Calculations on RbAgSeCl6 (P312) with r2SCAN+rVV10 yield an energy separation ΔE to the next valence band of 0.00 eV.
With r2SCAN+rVV10, we obtain for Ag5SiTe6 (C2/m) a Si-site Vzz of 0.42 ×10²¹ V/m² and an asymmetry parameter of the electric field gradient at Si of 0.01.
With DFT-HSE06, we obtain for Zr2SeS2 (C2/c) a calculated band gap of 0.00 eV.
With DFT-r2SCAN, we obtain for Zr4Pt (I4/m) a shortest Zr–Pt bond length of 2.89 angstrom.